[HSE06 (relaxed in HSE06)] interstitial H in amorphous In-Hf oxide (In:Hf = 5:1), mean over samples, Fermi level at the conduction band minimum, against ½H2 (remark: a learned potential made the glass; not checked against measurements): formation energy at the most stable site in charge state +1 = -1.06 eV, minimum E_form over sites (q = -1, non-hydride structures omitted at q = -1) = 0.81 eV
[r²SCAN+rVV10] clean InP(110) slab, etch step SOCl2(g) → 2 Cl (each on 1 In) + SO (on 1 In and 1 P) (SOCl2 breaking its S-Cl bond), surface area of 1.47 nm² per cell (remark: not checked against measurements; a lower path may exist): activation energy Ea, referenced to the adsorbed state = 0.08 eV, transition-state energy relative to the separated reactants = -0.52 eV, backward reaction barrier = 1.85 eV, overall energy barrier (largest energy rise from any state to any later state) = 0.08 eV
[DFT (r2SCAN)] In-Zn-O in the amorphous phase (In:Zn at. ratio 1:5), O atom (bonded to 4 Zn; 3.06 Å from the defect) at an O vacancy holding one H (charge -1; as H on metal; the missing O was bonded to 2 In and 2 Zn; nearest metals Zn at 1.8 Å, In at 2.3 Å, In at 2.4 Å, Zn at 2.7 Å and Zn at 3.6 Å) (remark: such values missed their lab check; a learned potential made the glass; it may ionize in a larger cell; metals trap two of the electrons, and in HSE06 such forms are almost never as stable as charge +1): NQCC C_Q for ¹⁷O = -2.30 MHz, quadrupolar asymmetry parameter ηQ = 0.26
[DFT (r2SCAN)] non-crystalline In–Ga–Zn oxide with [In]:[Ga]:[Zn] = 3:2:1, O atom (bonded to 2 Ga and 1 Zn; 3.10 Å from the defect) at interstitial H (charge -1; as a hydroxyl; nearest metals Zn at 2.4 Å, Zn at 2.6 Å, Ga at 2.7 Å, In at 2.7 Å and In at 3.0 Å) (remark: not checked against measurements; a learned potential made the glass; metals trap two of the electrons, and in HSE06 such forms are almost never as stable as charge +1; includes a lasting rearrangement of the glass; without the cell's charged background, about 0.2 eV higher per unit of positive charge; with the core hole its sign may differ): O 1s binding energy shift in the initial-state approximation, relative to the O mean in the pristine film = -0.29 eV, initial-state oxygen 1s core-electron binding energy minus that of the same atom without the defect = -0.38 eV
[r²SCAN on HSE06 geometries] aluminium nitride, nearest-neighbor C_N–Mg_Al pair, charge +1, spin 1/2, about C1 symmetry, nucleus: Al with 3 N at 1.85 to 1.90 Å and 1 C at 2.25 Å, 2.25 Å from the atom with the most spin (remark: this charge is never the stable one): aluminum-27 nuclear quadrupole coupling eQV_zz/h = 13.8 MHz, net spin within the atom's Voronoi cell = 0.036 electrons
[transition-state theory on PBEsol with r²SCAN+rVV10's prefactor] single Ru atom adsorbed on the Au(111) surface at a biaxial tensile strain of 1.5% (remark: not checked against measurements): adatom hop rate per path along the easy diffusion direction at 25 °C = 3.6e+10 s⁻¹, adatom hop rate per path along the easy diffusion direction at 100 °C = 8.5e+10 s⁻¹
[DD-r²SCAN] germanium, nearest-neighbor Bi_Ge–P_Ge pair, total magnetic moment 0 μB for q = +2 and 1 μB for q = +1 (remark: one charge is never the lowest (negative U); the pair isn't bound at some charges; such values missed their lab check): E_opt (vertical), electron photoionization to the conduction band from charge +1 = 0.69 eV
[DFT (PBEsol)] trinickel silicide [Pm-3m], L12, pulled along [111], free to relax laterally and in shear (remark: not checked against measurements; in r2SCAN an instability sets in before the peak): engineering tensile strain at peak stress = 22.5 %
[optB88-vdW//rev-vdW-DF2] CH2 on CH3-precovered (4.8 nm⁻²) Si-terminated tetragonal WSi2(112), in-plane cell area 1.24 nm² (remark: the same calculation in rev-vdW-DF2 missed its lab check on clean surfaces): energy of formation from CH4(g) and H2(g) = 0.92 eV
[ωB97M-V/C-PCM//B3LYP-D4] Si-O bond cleavage in Si(OH)2-O of ring Si(OH)2O(SiH2O)4 by H3PO4 with H3O⁺ in water (SiO2 cluster model), 3 additional explicit water molecules, 1 M preassociated etchant, associative pathway (remark: this method missed its lab check; the change with temperature is unreliable): log10 of the Eyring rate constant per bond (s⁻¹) at 80 °C and 1 M preassociated etchant = -0.1, log10 of the Eyring rate constant per bond (s⁻¹) at 160 °C and 1 M preassociated etchant = 0.1
[hybrid DFT (HSE06)] monoclinic hafnium(IV) oxide, nearest-neighbor C_O–Si_Hf pair, oxygen site having 4 hafnium neighbours, mean distance 2.20 Å, excess of spin-up over spin-down worth 1 μB at charge +1 and 0 μB at charge 0 (remark: it has rearranged away from the named sites; one charge is never the lowest (negative U); such energies were too low in their lab check): vertical emission energy for radiative electron capture at charge state +1 = 1.00 eV, E_opt (vertical), electron photoionization to the conduction band from charge 0 = 3.37 eV
[r²SCAN+rVV10 on rev-vdW-DF2 geometries] clean nickel (111) surface, ordered monolayer of the phosphonic acid C12H24F3O3P (R-PO(OH)2 → RPO3H* + ½ H2, R = 12,12,12-trifluorododecyl), molecular coverage 3.85 nm⁻², 1 per periodic cell (remark: not checked against measurements; uncertain by about 0.2 μB): adsorption-induced change in the spin magnetic moment of the ferromagnetic slab = 0.2 μB per molecule
[hybrid DFT (HSE06)] cubic scandium sesquioxide [Ia-3], Pt_i, ground-state configuration along the migration path (remark: a rival form or path lies close; not checked against measurements): algebraically smallest eigenvalue of Pij, the elastic dipole tensor, in the +2 charge state with EF at the valence-band edge (positive if the crystal expands) = 6.7 eV, intermediate principal value of the elastic dipole tensor (positive = expansive) for charge state +2, Fermi level at the VBM = 12.5 eV, highest elastic dipole principal value for the defect with charge +2, Fermi level at the top of the valence band (expansion positive) = 30.4 eV
[DFT (PBEsol)] diffusion of Ta along the Rh(111)–α-quartz SiO2(0001) coincidence boundary, SiO2 being O-terminated, 13:4 surface unit cells, twist angle 13.9°, in-plane strain in SiO2 of -1.5% and -1.5% (remark: the same calculation in r2SCAN missed its lab check; an idealized interface; metastable, as the host can rebuild around the defect): diffusion barrier of the Ta interstitial or interstitialcy along [-101] = 1.90 eV, diffusion barrier of the Ta interstitial or interstitialcy along [1-21] = 1.90 eV
[DFT (r2SCAN)] Nb [Im-3m], free-standing 1.54 nm diameter [110] nanowire, 48 atoms per repeat (remark: magnetic here, unlike the bulk, perhaps spuriously; functionals differ widely on its moments; its moments gain little, and may vanish with more k-points): g(EF), electronic density of states per atom at the Fermi level = 1.21 states/(eV atom)
[rev-vdW-DF2] surface step Si3H8* → SiH3SiH2* + SiH3* on Si-terminated tetragonal MoSi2(112) with a preadsorbed Cl coverage of 8.1 nm⁻², in-plane cell area 1.24 nm² (remark: not checked against measurements; the surface itself rearranges; the layer rearranges into a higher form than its reference, and a lower one may exist; the layer has a lower arrangement that the search missed; may include a further rebuilding of the surface): surface reaction energy ΔE, each adsorbate in its own cell = 0.81 eV